Simulation summary

crystal, space group, system, method, remark, result
Ac2SiBr2, P-3m1, "free-standing 2D crystal, number of layers: 2", rVV10, -, cleaving energy 0.3 J/m^2
Y2CoS (yttrium cobalt sulfide), P21/m, -, GGA-PBEsol, -, net magnetization 0.1 μB/atom
BaMgO2 (barium magnesium oxide), Pnma, "(010) surface plane, film thickness 6.9 Å", r2SCAN meta-GGA, "doubtful: the cells may differ in a second way, such as a distortion that only some of them made, so their differences needn't come from the stated change", ionization energy 4.8 eV
intermetallic Sc3Ni2Ga, P4/mmm, -, r2SCAN meta-GGA, -, formation enthalpy -0.6 eV atom⁻¹
Pd9Sn2Bi, P4/mmm, "neutral Sn-on-Pd antisite (site 3 of 4), 24-atom cell", r2SCAN+SOC, -, DOS within ~0.4 eV of E_F 0.507 states/eV per atom
Na2TiO3 (sodium titanium oxide), C2/c, "(001) surface plane, film thickness 5.0 Å", HSE06 hybrid DFT, -, calculated band gap 4.8 eV
BaVS3 (barium vanadium sulfide), C2221, "(110) surface plane, film thickness 22.9 Å", r2SCAN+D3(BJ), -, net magnetization 0.2 μB/atom
B11 TiAu, P4/nmm, -, MS1, -, DOS within ~0.4 eV of E_F 0.540 states/eV per atom